DFT results

We ran r2SCAN meta-GGA on orthorhombic Mg3NiRh2(131) [Cmmm, #65] and found that its surface energy is 1.65 J/m2.
We ran r2SCAN meta-GGA on the (101) surface of Ga24TiSi5O48 [P2/m] and found that its surface energy is 0.94 J/m2.
We ran r2SCAN meta-GGA on Ti as a dilute alloying solute in hexagonal Zr2Co3Ga [P63/mmc, #194] and found that its heat of solution of Ti is -0.37 eV, its heat of solution of Ti at saturation is 0.46 eV and its change of volume by one atom of Ti is -4.6 Å³.
We ran r2SCAN meta-GGA on interstitial P in orthorhombic MgSnN2 and found that its binding energy of one added P atom is -4.07 eV, its volume that one added P atom takes up is 24.9 Å³ and its change of the cell's net moment with one P atom added is 1 μB.
When rhombohedral Al2S3 [R-3c, #167] is calculated with r2SCAN meta-GGA, the electronic permittivity by r2SCAN is 6.44.
When orthorhombic SrGeSe2(112) [Pmc21, #26] is calculated with r2SCAN+rVV10, the surface energy is 0.59 J/m2.
We ran HSE06 hybrid DFT on ZnGaSbTe [Pmn21] and found that its calculated band gap is 1.49 eV.
When tetragonal LiCd2InTe4 [I-42m, #121] is calculated with r2SCAN+rVV10, the volume is 33.9 Å³/atom.